First-principles data

PBEsol on r²SCAN+rVV10 geometries predicts that the perovskite polymorph of SrTiO3 ((110) film clamped to the lattice of SrVO3, space group Imm2, pseudocubic axes a ≤ b) (remark: not checked against measurements) has an average strontium Born charge along a of 2.55 e, an average Z*bb(Sr) of 2.55 e, an avg. Sr Born effective charge (BEC, cc component) of 2.51 e, an average titanium Born charge along a of 7.20 e, an average Z*bb(Ti) of 7.20 e and an avg. Ti Born effective charge (BEC, cc component) of 7.38 e.
DFT-r2SCAN predicts that nickel grain-boundary diffusion along the CSL Σ5 (210)[001] symmetric tilt boundary in face-centred cubic copper (remark: this method missed its lab check) has a substitutional nickel energy relative to the most stable nickel state there of 0.00 eV, a relative stability of the Ni_Cu–V_Cu pair (energy above the most stable Ni state there) of 0.46 eV and an energy of interstitial or interstitialcy Ni above the most favourable Ni configuration there of 0.30 eV.